DFT results

Calculations on w-aluminum nitride (biaxially strained by +0.5% in the (10-10) plane) with PBE+D4 yield a CBM effective mass of 0.30 mₑ.

Calculations on BeZnS2 (P-4m2) (-3.6% uniaxial strain along [001]) with LDA (VWN) yield a CBM effective mass of 0.53 mₑ.

Calculations on tetragonal silicon diselenide (P4_12_12) with DFT-PBE yield a CBM effective mass of 0.57 mₑ.

Calculations on InAlP2 (P-4m2) (+1.6% biaxial strain in the (100) plane) with PBE+D3(BJ) yield a CBM effective mass of 0.32 mₑ.

With vdW-DF2, we obtain for rhombohedral ordered Sc0.5In0.5N (R-3m) a CBM effective mass of 0.18 mₑ.

Calculations on tetragonal ordered Ga0.5Al0.5Sb (P-4m2) with DFT-r2SCAN yield a CBM effective mass of 0.13 mₑ.

Calculations on rocksalt calcium selenide (+2.25% [001] uniaxial strain, lateral dimensions fixed) with GLLB-SC (remark: doubtful) yield a CBM effective mass of 0.41 mₑ.

Calculations on orthorhombic In1 N4 Sc2 Y1 (Cmmm) with DFT (LDA) yield a CBM effective mass of 0.28 mₑ.

Calculations on rhombohedral magnesium metasilicate (R-3c) with mBJ yield a CBM effective mass of 0.46 mₑ.

With DFT-PBEsol, we obtain for tetragonal B2 N1 P1 (I-42d) (biaxially strained by +0.5% in the (110) plane) a CBM effective mass of 0.34 mₑ.

Calculations on cubic boron arsenide (external pressure of 3 GPa) with DFT-PBEsol yield a CBM effective mass of 0.29 mₑ.

Calculations on monoclinic ZrO2 (P21/c) (at 12 GPa) with DFT (LDA) (remark: doubtful) yield a CBM effective mass of 0.95 mₑ.

With WC, we obtain for B3 aluminum antimonide a CBM effective mass of 0.33 mₑ. When it is measured, the electron mass is 0.3 m_e (mean value).

With WC, we obtain for cubic ordered Al0.25In0.75N (P-43m) a CBM effective mass of 0.07 mₑ.

Calculations on CdZnSSe (P3m1) with DFT (LDA) yield a CBM effective mass of 0.10 mₑ.

Calculations on cubic ordered KI0.75Cl0.25 (Pm-3m) with DFT-PBEsol yield a CBM effective mass of 0.35 mₑ.

Calculations on layered lithium niobite (external pressure of 16 GPa) with optB86b-vdW yield a CBM effective mass of 1.51 mₑ.

Calculations on Tl2Bi2Te3Se (Cm) with DFT-PBE yield a CBM effective mass of 0.11 mₑ.

With DFT-PBEsol, we obtain for rutile magnesium fluoride a CBM effective mass of 0.52 mₑ.

With mBJ, we obtain for zincblende gallium arsenide (applied [110]–[001] shear of +0.75%) a CBM effective mass of 0.08 mₑ. When unstrained GaAs (zincblende, F-43m) is measured, the electron mass is 0.068 m_e (300 K).

With DFT-PBEsol, we obtain for MgCd2S3 (I-4m2) a CBM effective mass of 0.17 mₑ.

With DFT-r2SCAN, we obtain for zincblende cadmium sulfide (F-43m) (external pressure of 8 GPa) a CBM effective mass of 0.16 mₑ. As measured, CdS (P63mc) at ambient pressure has an electron mass of 0.2 m_e (0 K).

Calculations on antifluorite Na2Se (Fm-3m) (at 3 GPa) with DFT-PBEsol yield a CBM effective mass of 0.23 mₑ.

Calculations on cubic ordered K0.25Li0.75Br (Pm-3m) with PBE+D3 yield a CBM effective mass of 0.38 mₑ.

Calculations on zincblende silicon carbide (uniaxially strained by +2.4% along [110]) with rSCAN (remark: doubtful: differences from other cells or methods may come from unequal k-meshes, smearings or other settings) yield a CBM effective mass of 0.30 mₑ. When unstrained SiC (3C, F-43m) is measured, the electron mass is 0.32 m_e (conductivity).

With GLLB-SC, we obtain for cubic indium phosphide (F-43m) (external pressure of 3 GPa) a CBM effective mass of 0.10 mₑ. Experiment gives InP (F-43m) at ambient pressure an electron mass of 0.077 m_e (at Γ).

Calculations on orthorhombic indium(I) iodide (Cmcm) with DFT (LDA) yield a CBM effective mass of 0.19 mₑ.

Calculations on cubic calcium fluoride (Fm-3m) (biaxially strained by -2% in the (001) plane) with DFT (LDA) yield a CBM effective mass of 0.55 mₑ.

With PBEsol+D3, we obtain for tetragonal Al1 Ga2 N3 (I-4m2) (constrained to the In2AlN3 lattice) a CBM effective mass of 0.11 mₑ.

With DFT-PBEsol, we obtain for tetragonal rubidium azide (P4/mmm) (external pressure of 12 GPa) a CBM effective mass of 0.54 mₑ.

Calculations on 2H-tin disulfide ((0001) plane strained biaxially by +2%, remaining dimensions unchanged) with optB86b-vdW yield a CBM effective mass of 0.42 mₑ.

With DFT-PBE, we obtain for rhombohedral Al1 B1 P2 (R3m) a CBM effective mass of 0.34 mₑ.